Calculated properties

- amorphous SiO2 with a surface concentration of 1.4 free –OH sites/nm², etch step (*O)SiF3 + HCl(g) → *OH + SiClF3(g) (HCl breaking the last Si-O back bond; once the site has reacted with 2 HF), reacting Si initially has nearest neighbors F at 1.56, 1.57 and 1.58 Å and O at 1.59 Å and loses its bond to the one at 1.59 Å, 1.45 nm² cell: HSE06-D3(BJ)//r2SCAN+rVV10 with a CCSD(T) cluster correction (remark: not checked against measurements; one patch of a glass that a learned potential made; one site of one small amorphous model; the surface is metastable, as it has a lower form) adsorption energy E_ads before reaction (negative = exothermic) -0.22 eV, energy of the separated products relative to the separated reactants 0.69 eV, energy of reaction from infinitely separated reactants to surface-bound products prior to desorption 0.25 eV, energy required to desorb the volatile reaction product 0.43 eV
- Si(110) with a monolayer of H (one on each outermost Si atom), etch step (*Si)(*SiH)2SiH + NF2(g) → (*Si)(*SiH)2Si• + NHF2(g) (NF2• taking H), in-plane cell area of 1.25 nm²: r2SCAN+rVV10 (remark: not checked against measurements) adsorption energy E_ads before reaction (negative = exothermic) -0.13 eV, energy of the separated products relative to the separated reactants 0.24 eV, energy of reaction from infinitely separated reactants to surface-bound products prior to desorption -0.01 eV, energy required to desorb the volatile reaction product 0.25 eV
- (2×1)-reconstructed Ge(100) surface with each dimer atom capped by a single I, etch step (*Ge)2(*GeI)GeI + H2O(g) → (*Ge)2(*GeI)Ge(OH) + HI(g) (H2O replacing I), in-plane cell area of 1.28 nm²: HSE06-D3(BJ)//r2SCAN+rVV10 (remark: not checked against measurements) adsorption energy E_ads before reaction (negative = exothermic) -0.30 eV, energy of the separated products relative to the separated reactants 0.94 eV, energy of reaction from infinitely separated reactants to surface-bound products prior to desorption 0.52 eV, energy required to desorb the volatile reaction product 0.42 eV